r2SCAN meta-GGA run on Ta9VO25 (I-4), (120) surface, ending in O over O, O and O, from the bulk band edges finished: CBM depth below vacuum = 5.05 eV
HSE06 hybrid DFT run on Ag2ZnSiS4 (Pc), Ag on Zn's site (remark: further charges may be stable) finished: ε(0/-1) − E_v = 0.56 eV, E_c − ε(0/-1) = 2.40 eV
HSE06 hybrid DFT run on Mg0.75Cd0.25Se (P63mc, hexagonal), randomly mixed alloy finished: calculated band gap with SOC = 2.93 eV, calculated band gap bowing parameter = 0.65 eV
r2SCAN meta-GGA run on VFe intermetallic (Pm-3m, cubic), (110)-oriented surface, top layer VFe, then VFe finished: directionally averaged tensile surface stress = 0.8 N/m